Simulation summary

(1 0 0)-oriented tetragonal AuAsO₄ surface (I4̄, #82), 12.1 Å thick film | r2SCAN+D3(BJ) | conduction band minimum below the vacuum level 6.20 eV
(112̄0)-oriented rhombohedral Ge₅SSe₃Te surface (R3m, #160), 4.0 Å thick film | DFT-PBEsol | E_surf 0.26 J m-2
monoclinic NiK₃CsO₄ (Cm, #8) | PET-OMat-S (machine-learned potential) | bulk modulus B0 19 GPa
triclinic Sn₃Pt₄GeSe₄ (P1, #1) | rMS-RPBEl (remark: doubtful: it includes the strain energy of another functional's geometry) | E_mix (ref. PtSnSe and PtGeSe, both Pca21) 16.37 meV per atom
tetragonal Sn₃Au₂In₂ (I4mm, #107), mercury atom occupying an indium lattice site (12-fold site), substituted fraction x = 1/10 | WC (remark: doubtful: it includes the strain energy of another functional's geometry) | energy of substitution -0.13 eV
hexagonal GaInSc₄N₂ (P6̄m2, #187) | DFT-HSE06 | near-Fermi-level density of states (DOS, window half-width ≈ 0.4 eV) 0.404 states/eV per atom
(1 1 0)-oriented tetragonal AlRuMo surface (I4mm, #107), 8.3 Å thick film | r2SCAN+SOC | E_surf 2.55 J m-2
trigonal FeMn₂Sr₃O₉ (P3m1, #156), rubidium atom occupying a strontium lattice site (site 2 of 3), substituted fraction x = 1/9 | DFT-r2SCAN | spin polarization near EF 29.24 % | net magnetic moment of the simulation cell (spin only) 11 Bohr magnetons | maximum atom-resolved spin moment 2.939 Bohr magnetons
Zr6GaSb2 (P-62m) | DFT-PBEsol | near-Fermi-level density of states (DOS, window half-width ≈ 0.4 eV) 0.499 states/eV per atom | polycrystalline shear modulus in the Voigt-Reuss-Hill approximation 62.81 GPa | isotropic Young's modulus in the Voigt–Reuss–Hill (VRH) scheme 160.8 GPa | second-order elastic constant C11 212.1 GPa | second-order elastic constant C12 87.83 GPa | second-order elastic constant C13 85.46 GPa
orthorhombic IrRu (Pmma, #51) | MACE-MPA-0 (machine-learned potential) | mean atomic volume 14.1 A^3/atom
hexagonal Co₃Ir₃W₂ (P6̄m2, #187) | DFT-PBEsol | near-Fermi-level density of states (DOS, window half-width ≈ 0.4 eV) 0.733 states/eV per atom | spin polarization near EF 3.23 % | polycrystalline shear modulus in the Voigt-Reuss-Hill approximation 178.5 GPa | isotropic Young's modulus in the Voigt–Reuss–Hill (VRH) scheme 455.2 GPa | second-order elastic constant C11 600.1 GPa | second-order elastic constant C12 215.2 GPa
(0 1 0)-oriented monoclinic Sc₅S₆ surface (C2/m, #12), 10.9 Å thick film | DFT-r2SCAN | work function φ 3.30 eV